decomposition of adsorbed AlH2(CH3) to adsorbed AlH2 and adsorbed CH3 on Al/Sc-terminated Al3Sc(111); r2SCAN+rVV10//rev-vdW-DF2 (remark: the same calculation in rev-vdW-DF2 missed its lab check); reaction barrier measured from the adsorbed reactant: 0.89 eV; apparent activation barrier, referenced to the gas-phase reactant: -1.28 eV
silanol-terminated SiO2 (α-cristobalite, (101) face) with 4.9 single ≡Si–OH sites per nm², O atom (in Cl3H2HfO3Sn; bonded to H, Sn and Hf) of the adsorbed product of the step Sn-O-H* + HfCl4 → Sn-O-HfCl3* + HCl (earlier: SnCl4 binds at O-H and loses Cl as HCl, then H2O replaces the grafted group's Cl with OH, releasing HCl (three times)), 0.61 nm⁻² coverage; HSE06 ΔSCF on r2SCAN+rVV10 geometries (remark: not checked against measurements; the product may have lower forms); shift in O 1s core ionisation energy relative to oxygen attached to 2 H in H2O gas: -1.36 eV
SiF3 adsorbed on the Ru(0001) surface; rev-vdW-DF2; smallest bond length between Si of the adsorbate and Ru of the surface: 2.36 angstrom; r_max(F–Si), adsorbate-internal bonds: 1.65 angstrom
reaction Ir(acac)(CO)2(g) → Ir(s) + C2H4(g) + 1/2 C2H2(g) + 4 CO(g) + H2(g), acac: acetylacetonate; r2SCAN+rVV10//rev-vdW-DF2 (remark: this method missed its lab check, putting depositions too far uphill); electronic energy change of the reaction, ΔE: 6.35 eV; free energy change of the reaction at 200 °C, 1 bar of each gas: 1.86 eV; free energy change of the reaction at 300 °C, 1 bar of each gas: 1.04 eV; free energy change of the reaction at 400 °C, 1 bar of each gas: 0.24 eV
perovskite-type SrTiO3/CaHfO3 superlattice with (110) interfaces, 1 and 1 cation planes in turn, stress-free, space group Ccc2, pseudocubic axes a ≤ b, single domain at 0 K and fixed strain; r2SCAN+rVV10 with PBEsol's Born charges and ε∞ (remark: this method missed its lab check; the cell is polar, so this may be a frozen ferroelectric's response; omits the quantum motion that keeps real SrTiO3 non-polar); out-of-plane dielectric constant between fields of ±1 MV/cm: 41.7; out-of-plane polarisation induced by a field of 1 MV/cm: 3.60 μC cm⁻²; stored energy density ∫E dP from 0 to 1 MV/cm normal to the layers: 1.80 J/cm³
monoclinic HfO2(-111) hydroxylated to 2.3 bridged and 2.3 terminal OH groups/nm², N atom (in C2H6HfN; bonded to 2 C and Hf) of the adsorbed product of the step O-H* + (O)2Hf(NMe2)2* → (O)3Hf(NMe2)* + HNMe2 (earlier: Hf(NMe2)4 binds at O-H and loses NMe2 as HNMe2, then the grafted group loses NMe2 as HNMe2 to another O-H), 0.76 nm⁻² coverage; PBEsol ΔSCF on r2SCAN+rVV10 geometries (remark: not checked against measurements; the product may have lower forms); N 1s binding energy shift relative to N bonded to 2 C and one Hf in gas-phase TDMAH: -0.51 eV
clean TiN(100) surface, reaction [C6H6N]* + MoO2Br2 → Br* + [C6H6N]MoO2Br at a full inhibitor layer of aniline (bound by aniline → C6H6N* + ½ H2; 4.5 per nm²), in-plane cell area 1.78 nm², pressure of the gas 10 Pa; transition-state theory on r2SCAN+rVV10 (remark: not checked against measurements; from a constrained structure, not a true saddle; its electronic state is in doubt; the top may be a constrained point on the way into the layer; with estimated vibrations); log10(ν / s⁻¹) of the reaction out of the adsorbed state at 400 °C: 11.5; common logarithm of the forward reaction rate coefficient (per second, from the adsorbed state) at 400 °C: -3.1
the reaction MoO2Br* → MoOBr* + O* on Mo(321); r2SCAN+rVV10//rev-vdW-DF2 (remark: the same calculation in rev-vdW-DF2 missed its lab check; no saddle was found on the path); ΔE_max of the proposed path vs. adsorbed reactant: 0.55 eV
a-InGaZnO (In:Ga:Zn = 1:4:1) with one O atom replaced by N, site-averaged; hybrid DFT (HSE06) (remark: a learned potential made the glass; not checked against measurements, and a related check on crystals missed; a single hole may be bound too weakly); charge-state transition level (+/0) under the CBM: 1.08 eV; charge-state transition level (0/−) under the CBM: 1.07 eV; charge-state transition level (+/0) referenced to the VBM: 1.89 eV; charge-state transition level (0/−) referenced to the VBM: 1.90 eV
single Cr atom on free-standing graphene with a one-ring six-atom hole, where the adatom comes to rest; r2SCAN+rVV10 (remark: the spin state depends on the k-mesh); Hirshfeld spin population of Cr, N↑ − N↓: 3.75 Bohr magnetons; total spin moment M_tot: 2 Bohr magnetons
supported cluster of 4 copper atoms on bare β-Si3N4(0001), most stable of the structures adsorbed flat; r2SCAN+rVV10 (remark: the surface is metastable, as it has a lower form); closest Cu···Cu contact within the cluster: 2.37 angstrom; nearest-neighbour distance to surface N: 1.89 angstrom; Bader charge transfer from the cluster to the support (positive when the cluster loses electrons): 0.96 e; cluster-projected net spin moment, Hirshfeld scheme: 1.0 Bohr magnetons; adhesion energy of the cluster to the support, without cluster relaxation energy (positive = attractive): 9.50 eV
gas-phase reaction CrO2I2 → CrO2I + I; a collision-limit estimate on CCSD(T)//PBE0-D3(BJ) (remark: not checked against measurements; a large T1 diagnostic); log10 of an upper bound on the high-pressure rate constant in s⁻¹ at 200 °C: -2.9; log10 of an upper bound on the high-pressure rate constant in s⁻¹ at 300 °C: 0.5; log10 of an upper bound on the high-pressure rate constant in s⁻¹ at 400 °C: 3.0
amorphous InGaZnO4, O atom (bonded to 1 In, 1 Ga and 1 Zn; 3.80 Å from the defect) at an O vacancy holding one H (charge +1; as H on metal; the missing O was bonded to 2 In and 2 Zn; nearest metals Zn at 1.9 Å, In at 2.0 Å, In at 2.4 Å, Zn at 2.5 Å and Zn at 3.8 Å); HSE06 on r2SCAN geometries (remark: such values missed their lab check; a learned potential made the glass); ¹⁷O QCC (C_Q): 5.17 MHz
gaseous WOCl4(AsH3)⁻, doublet, anion of: (arsine)tetrachlorooxotungsten; ωB97X-D3(BJ); per-atom Cl Hirshfeld spin population: 0.05; Hirshfeld spin population on the arsine ligand: 0.00
formation of TiCpCl2* + Al(CH3)2Cl2* from TiCpCl3* + Al(CH3)2Cl* on the Al-terminated Al3Ti(110) slab; RPBE//rev-vdW-DF2 (remark: this method puts whole depositions too far uphill; an adsorbate has partly split); energy change of the surface reaction, each species adsorbed on its own: -0.81 eV
amorphous oxide of In and Zn in the atomic ratio 1:2, In atom (neighbours O at 2.08, 2.16, 2.18, 2.21, 2.28 and 2.31 Å; nearest metal Zn at 3.04 Å; 4.99 Å from the defect) at an O vacancy (charge +1; the missing O was bonded to 4 Zn; nearest metals Zn at 1.9 Å, Zn at 1.9 Å, Zn at 2.0 Å, Zn at 2.4 Å and Zn at 3.4 Å); HSE06 on r2SCAN geometries (remark: a learned potential made the glass; it may ionize in a larger cell; this form is never the stable one in HSE06); s-projected atomic spin population (PAW sphere): 0.003 electrons; p component of the local spin magnetization in the PAW sphere: 0.001 electrons; atomic d spin population ρd within the PAW radius: 0.001 electrons
B32 LiAl(110) with a flat, clean surface, primitive 2D unit cell of the surface; DFT (r2SCAN) (remark: not checked against measurements); electron interband reflection coefficient: 0.10
amorphous oxide of Ga and Zn in the atomic ratio 2:1, Ga atom (bonded to 4 O; 3.87 Å from the defect) at interstitial H (charge -1; as a hydroxyl; nearest metals Ga at 2.5 Å, Ga at 2.5 Å, Zn at 2.9 Å, Ga at 3.0 Å and Ga at 3.2 Å); HSE06 on r2SCAN geometries (remark: such values missed their lab check; a learned potential made the glass; metals trap two of the electrons, and in HSE06 such forms are almost never as stable as charge +1; includes a lasting rearrangement of the glass); NQCC C_Q for Ga-71: 17.0 MHz
product complex of the gas-phase protolysis WH2Cp2 + N2H4 → WH2(NH2NH)Cp + CpH, singlet state; ωB97X-D3(BJ); r(W–C) of the scissile bond: 2.23 angstrom; MBO of the W–C bond that breaks in the reaction: 1.63; r(H–N) of the scissile bond: 2.57 angstrom; MBO of the H–N bond that breaks in the reaction: 0.00; separation of the tungsten and nitrogen atoms between which the reaction forms a bond: 2.12 angstrom; bond order (Mayer) of the W–N bond formed on going from reactants to products: 1.42
BaIr2B2 (space group I4/mmm), r2SCAN structure; r2SCAN + Boltzmann transport with a constant mean free path (remark: this method missed its lab check; the bands' parts of the mean Hall coefficient nearly cancel, so unequal scattering could change even its sign); ordinary RH at 295 K (H ∥ a, low-field limit, negative if electron-like): -9.06 ×10⁻¹⁰ m³/C; low-field ordinary RH (295 K, H ∥ c): 13.3 ×10⁻¹⁰ m³/C; 295 K ordinary Hall coeff. (low field, avg. over directions, − for electrons, + for holes): -1.62 ×10⁻¹⁰ m³/C
gaseous PHBr2, name: dibromophosphine; CCSD(T)//ωB97X-D3(BJ); vertical IP: 9.87 eV
amorphous Al2O3 with 7.2 OH per nm², reaction O-H* + Mo(NMe2)4 → O-Mo(NMe2)3* + HNMe2 (Mo(NMe2)4 = tetrakis(dimethylamido)molybdenum) at a full inhibitor layer of bis(dimethylamino)dimethylsilane (bound by SiMe2(NMe2)2 + H* → SiC4H12N* + C2H7N; 1.8 per nm²), less one molecule per cell,, 1.11 nm² cell, gas at 10 Pa; transition-state theory on optB88-vdW//r2SCAN+rVV10 (remark: not checked against measurements; an unconfirmed saddle; its electronic state is in doubt; one patch of a glass that a learned potential made; the slab has a lower form; with estimated vibrations); activation energy of the reaction from the adsorbed state, from the local Arrhenius slope at 250 °C: 0.58 eV; common logarithm of the forward reaction rate coefficient (per second, from the adsorbed state) at 250 °C: 7.5
exit-channel complex of the gas-phase WF6 + Al(CH3)2Cl → WClF5 + Al(CH3)2F ligand exchange, singlet state; PBE0-D3(BJ)//ωB97X-D3(BJ) (remark: not checked against measurements); enthalpy minus the summed enthalpies of the isolated reactants, all at 298 K: -30.4 kJ/mol
non-polar orthorhombic (Pbcn) HfO2 with Al on 6.25% of the cation sites and compensating vacancies on 1.56% of the O sites, clamped to the polar phase's (111) plane at +2% biaxial strain, in its own lowest orientation, one quasi-random Hf30Al2O63 cell; r2SCAN+rVV10; Al effective coordination number: 5.4; average bond distance of Al to its bonded neighbors: 1.908 angstrom; Hf effective coordination number: 5.8; average bond distance of Hf to its bonded neighbors: 2.086 angstrom; O effective coordination number: 2.9; average bond distance of O to its bonded neighbors: 2.073 angstrom